Within r2SCAN, the (11-20) surface of Cd4ZnSe5 in R3m (6.3 Å film) is found to have a calculated bandgap of 1.95 eV. Within r2SCAN, Ga2InScO6 in Imm2, no. 44 (remark: doubtful) is found to have a harmonic average of the effective mass of holes over crystal directions of 3.014 m0. Within LDA, neutral V_Mg (site 3 of 3) in ZnHg2Mg3Te6 in P3m1, no. 156 (36-atom cell) is found to have a net spin magnetisation per cell of 0.065 μB and a maximum atom-resolved spin moment of 0.014 μB. Bi_Sn in Sn2CdPbTe4 in P-1, no. 2 (1 in 8) was studied in r2SCAN (remark: doubtful: the cells may differ in a second way, such as a distortion that only some of them made, so their differences needn't come from the stated change), where its unit-cell parameter a equals 4.471 Å, its unit-cell edge length b equals 7.812 Å, its c equals 7.884 Å, its mean distance between the dopant and its 6 nearest neighbours equals 3.187 Å and its lattice volume change on a per-atom basis equals 1.517 %. Within HSE06, a (010)-oriented surface of Zn5S2SeTe2 in Cm, no. 8 (4.0 Å film) is found to have a calculated E_g^dir of 3.562 eV. Within rMS-RPBEl, Sn2CuMnS6 in Pm, no. 6 (remark: doubtful: it includes the strain energy of another functional's geometry) is found to have a formation energy of -0.24 eV/atom. Na2ZnSnS4 in I-42m was studied in LDA, where its K_0 equals 44 GPa. Within r²SCAN+rVV10, Pd_Mo in scheelite-type calcium molybdenum oxide (1 in 4) (remark: doubtful: it includes the strain energy of another functional's geometry) is found to have a ΔE_sub of 11.42 eV. Within PET-OMat-S+D3(BJ) (machine-learned potential), Br_Se (site 3 of 4) in ordered Hf0.75Ti0.25Se2 in P-3m1, no. 164 (1 in 24) is found to have a ΔE_sub of -0.82 eV. Within AM05, Hf substituting for Ti in Ti2TaCo3 in P4/mmm (1 in 8) (remark: doubtful: it includes the strain energy of another functional's geometry) is found to have a ΔE_sub of 0.41 eV. The (11-20) surface of AgInSeTe in R3m (4.4 Å film) was studied in PBEsol, where its surface energy σ equals 0.18 J/m2. Au3Pt in P4/mmm, no. 123 was studied in TM, where its calculated bandgap equals 0.00 eV.